Computed values

Compound & Symmetry & System & Theory & Result \\
\hline
V$_2$Cr$_2$Al$_5$ & Immm & under biaxial strain of +2% in the (001) plane & PBEsol & strain normal to the (001) plane -0.952 % \\
CaCrF$_6$ & Fm$\bar{3}$m & keeping the CaTiF$_6$ lattice & PBEsol & net moment 0.25 μB/atom \\